Computed values

At the HSE level, a neutral Zr-on-Ni antisite in ZrNi2Cu (space group I4/mmm) (32-atom cell, from the pure elements) (remark: doubtful: it includes the strain energy of another functional's geometry) shows a formation energy E_f of 2.45 eV.
According to GGA-PBEsol, a neutral Pd vacancy in PtPd3Cu3 (space group R-3) (28-atom cell, from the pure elements) has a formation energy E_f of 1.46 eV.
At the r²SCAN+D3(BJ) level, a neutral vacant gallium site (site 2 of 3) in monoclinic Ga6PAs5 (space group C2, #5) (36-atom host supercell, chemical potentials taken from the elemental phases) (remark: doubtful: it includes the strain energy of another functional's geometry) shows a formation energy E_f of 3.98 eV.
At the HSE level, a neutral Zn-on-Mo antisite in ZnMoN2 (space group P63mc) (32-atom cell, from the pure elements) (remark: doubtful: it includes the strain energy of another functional's geometry) shows a formation energy E_f of 6.26 eV.
According to GGA-PBEsol, a neutral platinum-on-copper antisite defect in rhombohedral Pt4Cu3 (space group R3, #146) (supercell of 28 atoms, under copper-rich conditions) has a formation energy E_f of 0.36 eV.
According to HSE, the neutral selenium self-interstitial in monoclinic Sc6BSe5 (space group C2/m, #12) (36-atom host supercell, chemical potentials taken from the elemental phases) (remark: doubtful: it includes the strain energy of another functional's geometry) has a formation energy E_f of 2.13 eV.
At the HSE level, a neutral Ag-on-Al antisite (site 4 of 4) in Ag5CuAl4 (space group Pm) (40-atom cell, from the pure elements) (remark: doubtful: it includes the strain energy of another functional's geometry) shows a formation energy E_f of 0.27 eV.
At the HSE level, a neutral vacant chromium site in rhombohedral Ag2Cr3TaS8 (space group R-3m, #166) (28-atom host supercell, chemical potentials taken from the elemental phases) (remark: doubtful: it includes the strain energy of another functional's geometry) shows a formation energy E_f of 5.44 eV.
According to SevenNet-0 (machine-learned potential), a neutral Sn-on-Mn antisite in Mn2Pd4InSn (space group R-3m) (32-atom cell, from the pure elements) has a formation energy E_f of 0.04 eV.
According to HSE, a neutral hafnium-on-copper antisite defect in trigonal Hf3AuCu2Zn3 (space group P31m, #157) (27-atom host supercell, chemical potentials taken from the elemental phases) (remark: doubtful: it includes the strain energy of another functional's geometry) has a formation energy E_f of 2.98 eV.
According to r²SCAN, a neutral iridium-on-vanadium antisite defect in tetragonal VIr6Rh (space group P4/mmm, #123) (32-atom host supercell, chemical potentials taken from the elemental phases) has a formation energy E_f of 2.17 eV.
At the GGA-PBEsol level, a neutral Si-on-Ge antisite (next to 1 Ge, 1 Si and 2 Sn) in Sn5Ge2Si9 (space group P1) (32-atom cell, from the pure elements) shows a formation energy E_f of 0.05 eV.
According to GGA-PBEsol, a neutral vacant magnesium site in tetragonal MgRh2NiN (space group P4/mmm, #123) (30-atom host supercell, chemical potentials taken from the elemental phases) has a formation energy E_f of 2.66 eV.
According to GGA-PBEsol, a neutral vacant germanium site (site 1 of 3) in hexagonal SiGe (space group P6_3mc, #186) (supercell of 36 atoms, under germanium-rich conditions) (remark: doubtful) has a formation energy E_f of 2.97 eV.
According to LDA, the neutral gallium self-interstitial in hexagonal Hf5Ga3 (space group P6_3/mcm, #193) (supercell of 32 atoms, under gallium-rich conditions) (remark: doubtful: it includes the strain energy of another functional's geometry) has a formation energy E_f of -0.57 eV.
At the HSE level, a neutral vacant palladium site in tetragonal CaPdRhGe2 (space group I-4m2, #119) (25-atom host supercell, chemical potentials taken from the elemental phases) (remark: doubtful: it includes the strain energy of another functional's geometry) shows a formation energy E_f of 1.37 eV.
According to r²SCAN, a neutral interstitial argon atom in monoclinic K3BP2 (space group C2/c, #15) (24-atom host supercell, chemical potentials taken from the elemental phases) has a formation energy E_f of 1.09 eV.
At the HSE level, a neutral Ta-on-Cu antisite in TaPt9Cu2 (space group P4/mmm) (24-atom cell, from the pure elements) (remark: doubtful: it includes the strain energy of another functional's geometry) shows a formation energy E_f of -3.46 eV.
According to BLYP, a neutral vacant tellurium site in cubic CrNi3Te4 (space group P-43m, #215) (32-atom host supercell, chemical potentials taken from the elemental phases) (remark: doubtful: it includes the strain energy of another functional's geometry) has a formation energy E_f of 0.91 eV.
At the PET-OMAD-S (machine-learned potential) level, the neutral indium self-interstitial in cubic La6In2C (space group Fm-3m, #225) (36-atom host supercell, chemical potentials taken from the elemental phases) shows a formation energy E_f of 0.54 eV.
According to r²SCAN, a neutral vacant gallium site (site 3 of 3) in orthorhombic Ir6CoGa5 (space group Immm, #71) (24-atom host supercell, chemical potentials taken from the elemental phases) (remark: doubtful: it includes the strain energy of another functional's geometry) has a formation energy E_f of 1.90 eV.
At the GGA-PBEsol level, a neutral vacant gallium site (next to 2 As and 2 P) in tetragonal Ga3Al4P2As5 (space group I-4m2, #119) (28-atom host supercell, chemical potentials taken from the elemental phases) shows a formation energy E_f of 3.95 eV.
At the LDA level, a neutral vacant titanium site (site 3 of 3) in monoclinic H2Ti6O13 (space group C2/m, #12) (42-atom host supercell, chemical potentials taken from the elemental phases) (remark: doubtful: it includes the strain energy of another functional's geometry) shows a formation energy E_f of 13.90 eV.
At the HSE level, a neutral vacant titanium site (site 1 of 2) in orthorhombic Ti3Ir2NiInAl2 (space group Amm2, #38) (27-atom host supercell, chemical potentials taken from the elemental phases) (remark: doubtful: it includes the strain energy of another functional's geometry) shows a formation energy E_f of 3.92 eV.